Calculated properties

Task: estimate the r2SCAN+rVV10 result for Cr-site vanadium (next to 5 Cr and 7 Ga) in monoclinic Cr₃Ga₄ (C2/m) (1 in 18) (remark: doubtful: it includes the strain energy of another functional's geometry).
Answer: substitution energy -0.84 eV

Task: estimate the DFT (r2SCAN) result for a neutral native Ga interstitial in monoclinic La₂ZnGa₂ (C2/m) (30-atom cell, from the pure elements).
Answer: formation energy 0.57 eV

Task: estimate the optB88-vdW result for a slab model of the (110) surface of HfPtNiIn (about 9 Å thick, with Sn for the outermost In).
Answer: work function 4.48 eV

Task: estimate the MS0 result for the (1 0 0) face of orthorhombic ordered Sn₀.₄Ge₀.₆Se₀.₂Te₀.₈ (Imm2) (8.4 Å film).
Answer: electron affinity 4.11 eV

Q: What does DFT (r2SCAN) give for a neutral vacant In site (site 8 of 8) in monoclinic ordered InP₀.₃₇₅As₀.₂₅Sb₀.₃₇₅ (Cm) (48-atom cell) (remark: doubtful)?
A: The net spin moment of the cell is 0.063 μB and the largest spin moment on one atom is 0.038 μB.

Q: What does WC give for the (100) surface of Ga5PAs4 (I-4m2) (7.9 Å film)?
A: The electron affinity is 3.93 eV.

Task: estimate the N12 result for Sb-site Ge in tetragonal ScHfSb (P4/nmm) (1 in 8).
Answer: density of states within about 0.4 eV of the Fermi level 0.797 states/eV per atom

Task: estimate the DFT (r2SCAN) result for a neutral O vacancy (site 5 of 6) in Ti3VO6 (Pm) (30-atom cell, from the pure elements) (remark: doubtful: it includes the strain energy of another functional's geometry).
Answer: formation energy 5.68 eV

Task: estimate the hybrid DFT (HSE06) result for the (11-20) face of rhombohedral RuCo₂Ni (R3m) (6.3 Å film) (remark: doubtful: the run may have ended in a false, metastable or unconverged electronic or spin state).
Answer: density of states within about 0.2 eV of the Fermi level 0.272 states/eV per atom, spin polarisation near the Fermi level -16.36 % and largest spin moment on one atom 2.241 μB

Task: estimate the SOGGA result for a neutral Sr-on-Pt antisite (4-fold site) in Sr2Pt3PdSi4 (P-4m2) (30-atom cell, from the pure elements) (remark: doubtful: it includes the strain energy of another functional's geometry).
Answer: formation energy 2.78 eV

Q: What does r2SCAN+D3(BJ) give for Mg4Sc4Sn4PN11 (P1) (far pair)?
A: The interaction energy of the pair (negative for attraction) is -0.695 eV.

Q: What does DFT (r2SCAN) give for rhombohedral Ba₃SrO₃ (R3m)?
A: The hole mass (harmonic mean over directions) is 0.789 m_e, the shear modulus (Hill average) is 10.77 GPa, the Young's modulus (Hill average) is 29.42 GPa, the energy of mixing from Ba4O3 and Sr4O3 in the P-43m structure is 6.840 meV/atom, the Poisson's ratio (Hill average) is 0.366 and the longitudinal speed of sound in a polycrystal is 3.456 km/s.